Calculated properties

When In3Al2P3As2 (R3m) is calculated with PBEsol0, the theoretical electronic band gap is 2.1 eV.
We ran DFT-PBEsol on NaZnP (P-6m2) and found that its hole eff. mass (directional harmonic avg.) is 0.257 m₀, its isotropic shear modulus μ (Hill approximation) is 22.67 GPa, its VRH-averaged elastic modulus E is 58.40 GPa, its elastic constant C11 is 150.8 GPa and its elastic constant C12 is 54.05 GPa.
When CO2 (P42/mnm) (started as P42/mnm) is calculated with AFQMC, the atomisation energy per atom is 5.692 eV atom⁻¹.
We ran DFT-PBEsol on Co4Fe3Ni (P-4m2) (remark: doubtful) and found that its magnetocrystalline anisotropy K per atom (K > 0 for an easy axis) is -0.032 meV/atom and its Ku is -0.473 MJ/m³.
When Y2Ni3SnGe4 (P-4m2) is calculated with AM05 (remark: doubtful: it includes the strain energy of another functional's geometry), the ΔEf is -0.6 eV atom⁻¹.
We ran DFT-PBEsol on MoTiCSi (R3m) (at 6 GPa) and found that its D(E) averaged from about 0.2 eV below to about 0.2 eV above EF is 0.792 states/eV per atom and its average Fermi velocity is 3.557 10⁵ m/s.
When Zr2Ti3Ge4 (P21/c) (+2.4% biaxial strain in the (001) plane) is calculated with DFT-r2SCAN, the D(E) averaged from about 0.4 eV below to about 0.4 eV above EF is 0.592 states/eV per atom, the strain energy per atom is 17.27 meV/atom and the average in-plane normal stress (+ tensile, − compressive) is 6.611 GPa.
When CdO (P3m1) is calculated with LAK, the onset of the high-absorption region (α ≥ 10/μm) is 1.931 eV, the optical reflectivity at a wavelength of 589 nm is 13.37 %, the refractive index n (λ = 589 nm) is 1.979, the k (589 nm) is 0.513, the refractive index n (λ = 193 nm) is 1.719 and the k (193 nm) is 0.578. Experiment gives CdO (Fm-3m) a refractive index of 2.49 (at 670.8 nm, 298 K).